First-principles data

Within ωB97M-V/SMD//B3LYP-D4 with no outer waters, [Cu(CN)(H2O)4]⁺ dissolved in water (square pyramidal, doublet, ligand bound by 1 C; ligand, in any protonation state: cyanide) is found to have a HOMO energy level (E_HOMO) of -10.994 eV, an energy of the lowest unoccupied molecular orbital (which may be diffuse) of -1.153 eV, a continuum solvation energy of -377.4 kJ mol⁻¹ and a dipole moment μ about the centre of mass of 12.97 D.